First-principles data

* amorphous InGaZnO4, In atom (neighbours O at 2.01, 2.03, 2.12 and 2.12 Å; nearest metal In at 3.02 Å; 2.21 Å from the defect) at an O vacancy (charge +1; the missing O was bonded to 2 In and 1 Ga; nearest metals In at 2.1 Å, In at 2.2 Å, Ga at 3.0 Å, In at 3.2 Å and Ga at 3.5 Å): HSE06 on r2SCAN geometries (remark: a learned potential made the glass; it may ionize in a larger cell; this form is never the stable one in HSE06) s contribution to the local spin moment in the PAW sphere 0.017 electrons, p-electron spin moment of the atom within its PAW sphere 0.010 electrons, d spin density integrated over the atom's PAW sphere 0.007 electrons